{"compound": "ScZr5N6", "space_group": "C2/m", "system": "species: N2", "method": "r²SCAN", "N2 release energy [eV per molecule]": 7.34, "weight fraction released as N2 in the first step [%]": 4.8}
{"compound": "Cr3TiN4", "space_group": "Pm-3m, cubic", "system": "species: N2", "method": "r²SCAN", "N2 release energy [eV per molecule]": 3.43, "weight fraction released as N2 in the first step [%]": 16.2}